DFT results

According to r2SCAN meta-GGA, the Pt_Si-Se_Si complex in diamond cubic silicon (μ_tot(q = +1) = 1 μB, μ_tot(q = 0) = 2 μB) (remark: the spin is unsure; such energies were too low in their lab check) has a vertical transition energy for radiative electron capture, initial charge state +1 of 0.17 eV, a vertical excitation energy from the defect level to the CBM, initial charge state 0 of 0.36 eV, a vertical emission energy for radiative capture of a hole by the defect in charge state 0 of 0.41 eV and a vertical excitation energy from the VBM to the defect level, initial charge state +1 of 0.60 eV.

At the HSE06 on r2SCAN geometries level, an O atom (bonded to 3 Ga; 2.60 Å from the defect) at an O vacancy holding two H (charge +2; as one H on metal and a hydroxyl; the missing O was bonded to 2 Ga and 1 Zn; nearest metals Ga at 1.7 Å, Ga at 1.9 Å, Zn at 2.3 Å, Zn at 2.7 Å and Ga at 3.4 Å) in gallium zinc oxide (amorphous, 1 Ga per 1 Zn) (remark: such values missed their lab check; a learned potential made the glass) shows a ¹⁷O quadrupole coupling C_Q (eQV_zz/h) of 4.61 MHz.